First-principles data

compound & space group & system & theory & remark & result & observed \\
\hline
bcc gold & - & - & LDA (VWN) & - & Fermi-surface average of v$_F$ 14.18 10⁵ m/s & - \\
LaRu3Pb2 & P6/mmm & - & PET-OMat-S (machine-learned potential) & - & lowest zone-centre optic mode frequency (negative when imaginary) -91.14 cm⁻¹ & - \\
Mg$_2$ZnO$_3$ (magnesium zinc oxide) & P3m1 & -1.6% biaxial strain in the (0001) plane & PBEsol & - & volume per atom 12 Å3/atom & - \\
GaBN$_2$ & P-6m2 & - & rSCAN & doubtful & directionally averaged hole effective mass (harmonic mean) 0.513 m_0 & - \\
Ga3AlP4 & R3m & +1.2% biaxial strain in the (0001) plane & revTPSS & - & directionally averaged hole effective mass (harmonic mean) 0.271 m_0 & - \\
Ba$_2$SrTi$_3$O$_9$ (barium strontium titanium oxide) & Pm & - & B3LYP & - & computed band-gap energy 3.9 eV & - \\
L10 NiFe & P4/mmm & +1.8% shear strain between [110] and [001] & CHGNet 0.3.0 (machine-learned potential) & - & lowest zone-centre optic mode frequency (negative when imaginary) 130.6 cm⁻¹ & - \\
Ge$_2$SbGaTe$_5$ & P3m1 & - & revPBE & doubtful: it includes the strain energy of another functional's geometry & formation energy per atom -0.1 eV/atom & - \\
In$_6$GaSb$_7$ (indium gallium antimonide) & R3m & - & r2SCAN & doubtful & mean density of states in a window of roughly ±0.4 eV centred on E$_F$ 0.032 states/eV per atom & - \\
CuGaBr$_4$ (copper gallium bromide) & - & two-dimensional (2D) nanosheet, +4% biaxial strain in its plane & HSE06 & - & computed E$_g$^dir 1.861 eV & - \\
wurtzite AlN & P63mc & -1% uniaxial strain along [0001] & PBE0 & - & computed E$_g$^dir 6.267 eV & unstrained AlN (adamantine, P63mc): band gap = 6.2 eV (300 K) \\
TiSiC$_2$ & P3m1 & on the lattice of HfSiC2 & PBEsol & - & lowest zone-centre optic mode frequency (negative when imaginary) 108.5 cm⁻¹; mean clamped-ion dielectric constant 13.01; long-wavelength refractive index n$_∞$ averaged over polarisation directions 3.607 & - \\